formula  space group  system  functional  remark  result  experimental value
LaOSe  Cmce  temperature: 300  DFT (r2SCAN)  -  largest eigenvalue of κ_lat (r2SCAN, phonon BTE, T = 300 K) 3.52 W/m-K; mean κ_lat at room temperature with no phonon–isotope scattering (r2SCAN phonon BTE) 2.88 W/m-K; Γ_4ph/Γ_total of heat-carrying phonons at room temperature (r2SCAN, BTE) 8.3 %; mean free path above which phonons carry half of the heat at room temperature (Boltzmann transport, r²SCAN) 8.0 nm; r2SCAN phonon thermal conductivity in the a direction at room temperature from Boltzmann transport theory 1.70 W/m-K; BTE-calculated b-direction phonon thermal conductivity κph at room temperature in r2SCAN 3.52 W/m-K  -
stannite Ag2CdGeSe4  I-42m  -  HSEsol  -  computed minimum vertical gap between the valence and conduction bands 0.81 eV; ρ 5.81 g/cc; decomposition energy (negative if stable) 0 meV atom⁻¹  -
LiHf3S6  P-3m1  -  r²SCAN+rVV10  -  formation enthalpy -1.77 eV/atom  -
(10-12) Ti4AlC3 surface  P63/mmc  -  DFT (r2SCAN)  -  WF 3.50 eV  -
Cs2MgGeTe4  C2/c  -  r²SCAN+rVV10  -  ρ 4.43 g/cc; decomposition energy (negative if stable) 18 meV atom⁻¹; cohesive energy per atom 3.05 eV/atom  -
CaGa2P2  R-3m  temperature: 300  Boltzmann equation in PET-MAD, on a structure that the potential relaxed and DFT didn't  -  off-diagonal fraction κOD/κL at room temperature (phonon Boltzmann transport, MLFF) 1.00 %; fraction of the scattering of heat-carrying phonons arising from four-phonon (4ph) processes at room temperature in a Boltzmann transport calculation with a machine learning interatomic potential (MLIP) 6.0 %; MFP below which phonons contribute 50% of κ_lat at room temperature (ML potential, BTE) 35.5 nm; lattice thermal conductivity along the a axis at room temperature from the Boltzmann transport equation with a machine learning interatomic potential 9.92 W/m-K; lattice thermal conductivity κb at room temperature from BTE calculations with an ML potential 9.92 W/m-K; κL along c at room temperature (MLIP-BTE) 9.27 W/m-K  -
CdTe3  Cc  -  r²SCAN+rVV10  -  magnetization M 0.00 μ_B/atom  -
Li2Ca5Si4S8  P-3m1  -  r²SCAN+rVV10 with independent particles and HSE06's gap, at long wavelengths  -  long-wavelength birefringence in the independent-particle approximation 0.034; static refractive index in the independent-particle approximation 2.39  -
V6GeAs  Pm-3  -  r²SCAN+rVV10  -  formation enthalpy -0.49 eV/atom  -
chalcopyrite copper aluminium disulphide  I-42d  carriers: electrons  PBEsol, with HSE06's band energies  -  acoustic phonon contribution to electron resistivity (to the nearest 5%) 5 %; DOS effective mass m*d of electrons with HSE06 band energies 0.50 m_e  -
(21-31) AlSi7C7N surface  R3m  -  DFT (r2SCAN)  may be polar  specific surface energy 3.26 J/m2  -
(1 0 1) Ac2BeO4 surface  P21/c  -  DFT (r2SCAN)  -  IP 4.99 eV  -
NaInSb2  P-421m  -  r²SCAN+rVV10  -  formation enthalpy -0.27 eV/atom  -
SrLaTiMoO6  Pc  -  r²SCAN+U  -  computed EP at the smallest direct gap 0.00 eV; computed optical absorption edge minus bandgap 0.50 eV; Δn at 589 nm 0.016; refractive index at 589 nm 2.76  -
ZnWO3F2  C2/m  -  r²SCANh, of the electrons alone, at long wavelengths  -  birefringence 0.113; n 1.758  -
(0 2 1) ordered Sn0.5Ge0.5Se surface  Pmn21  -  r²SCAN+rVV10  -  specific surface energy 0.35 J/m2  -
Mg5In2Ga  I4/mcm  (301) surface  DFT (LDA)  -  specific surface energy 0.74 J/m2  -
BeZr6Cl12  R-3  -  DFT (r2SCAN)  -  shear modulus μ 16 GPa; tensile modulus 39 GPa  -
SOF2  P21/c  -  HSE06+D3  -  computed electronic band gap 6.98 eV  -
Zr5TiN6  C2/m  -  linear response in r²SCAN  -  λ 0.88  -
Zr2CN  P63/mmc  -  DFT (PBEsol)  -  magnetization M 0.00 μ_B/atom  -
ordered Cd0.25Zn0.75Sb2O4  P2  -  r²SCAN+rVV10  -  volume per atom 15.6 Å³ per atom  -
rock-salt hafnium(IV) carbide  -  -  DFT (PBEsol)  -  phonon-limited resistivity along the most conductive direction at room temperature 13.35 μΩ cm; electrical resistivity anisotropy ratio (max/min) 1.00; ρph(77 K) from Ziman's resistivity formula 1.00 μΩ cm; relative temperature coefficient of the electron-phonon resistivity, d(ln ρ)/dT, at room temperature 0.513 % per K; Drude scattering time τ at room temperature 29.1 fs; unscreened plasma energy ħω_p calculated with the PBEsol functional 3.55 eV  -
LaAgO2  P63/mmc  -  DFT (r2SCAN)  -  shear modulus μ 23 GPa; tensile modulus 64 GPa  -
Nb6V3O11  P1  -  r²SCAN+U  -  shear modulus μ 91 GPa; tensile modulus 231 GPa  -
LiBaYMg2Ag2Sb4  P21/m  (101) surface  DFT (r2SCAN)  -  IP 3.57 eV  -
RaMg2P2  P-3m1  temperature: 300  Boltzmann equation in PET-MAD, on a structure that the potential relaxed and DFT didn't  -  orientationally averaged κph at room temperature from the BTE with MLIP force constants 4.20 W/m-K; κL along the highest-κL direction (BTE, MLIP, 300 K) 5.07 W/m-K; phonon thermal conductivity κph in the direction where it is lowest, from the Boltzmann equation with an ML potential at room temperature 2.47 W/m-K; lattice thermal conductivity anisotropy ratio κ_max/κ_min at room temperature (BTE, machine-learned potential) 2.05; isotopically pure mean κL at room temperature (MLIP, BTE) 4.26 W/m-K; phonon ⟨Γ/ω⟩ at room temperature (MLIP, BTE) 1.77 %  -
(1 1 0) Ba2Sc2O5 surface  Pbam  -  DFT (r2SCAN)  -  specific surface energy 0.83 J/m2  -
Bi2SiO5  Cmc21  -  r²SCAN+rVV10  -  magnetization M 0.00 μ_B/atom  -
CdGa2SnSb4  I-4  -  r²SCAN+rVV10  -  volume per atom 31.3 Å³ per atom  -
BCT-zinc monoxide  -  temperature: 300  hybrid DFT (HSE06)  -  lattice thermal conductivity along the c axis at room temperature (BTE, HSE06) 36.81 W/m-K  ZnO (P63mc): thermal conductivity = 54 W/(m K) (single crystal, along c, 300 K)
ordered MoTe1.25Se0.75  R3m  -  r²SCAN+rVV10  -  bulk modulus K 42 GPa  -